{"formula": "CoMnYSi2", "sg": "P4/nmm", "xc": "DFT (r2SCAN)", "shear modulus μ [GPa]": 91, "Young's modulus of elasticity [GPa]": 217}
{"formula": "silver chromium disulfide", "sg": "P63mc", "xc": "DFT (r2SCAN)", "largest altermagnetic band splitting [eV]": 0.17, "altermagnetic (AM) stabilisation energy ΔE = min(E_non-AM) − min(EAM) [meV per magnetic atom]": 1.9}
{"formula": "CdHf3B4", "sg": "R-3m", "xc": "DFT (r2SCAN)", "shear modulus μ [GPa]": 95.5, "Young's modulus of elasticity [GPa]": 242}
{"formula": "SbTe2", "sg": "P-3", "case": "ISPIN = 1", "xc": "r2SCAN+rVV10", "volumetric mass density [g/cm^3]": 6.15, "cohesive energy of the solid [eV/atom]": 2.67}